Simulation summary

| Compound | Method | Eckart tunneling factor at the highest transition state (100 °C) | Eckart tunneling factor at the highest transition state (200 °C) | Eckart tunneling factor at the highest transition state (300 °C) | Eckart tunneling factor at the highest transition state (400 °C) |
|---|---|---|---|---|---|
| homogeneous gas-phase protolytic reaction between Al(CH3)3 and CH3OH producing Al(CH3O)(CH3)2 and CH4 | ωB97M-V//ωB97X-D3(BJ) | 1 | 1 | 1 | 1 |
| homogeneous gas-phase protolytic reaction between SiH2Cl2 and CH3CH(CH3)OH producing SiH2ClOCH(CH3)2 and HCl | ωB97M-V//ωB97X-D3(BJ) | 1 | 1 | 1 | 1 |
| gas-phase ligand exchange SiH3N(CH3)2 + Al(C2H5)3 → SiH3CH2CH3 + Al(N(CH3)2)(C2H5)2 | ωB97M-V//ωB97X-D3(BJ) | 1 | 1 | 1 | 1 |
| the gas-phase ligand exchange SiBr4 + AlH(CH3)2 → SiHBr3 + Al(CH3)2Br | ωB97M-V//ωB97X-D3(BJ) | 1 | 1 | 1 | 1 |